Calculated properties

crystal	symmetry	theory	result
HfTiTa2Si8	Cm	r2SCAN	average distance d_avg from Ti to the 10 nearest atoms 2.674 Å; average distance d_avg from Hf to the 10 nearest atoms 2.748 Å
Zr2TaTiSi8	Cm	PBE	average distance d_avg from Ti to the 10 nearest atoms 2.702 Å; average distance d_avg from Ta to the 10 nearest atoms 2.712 Å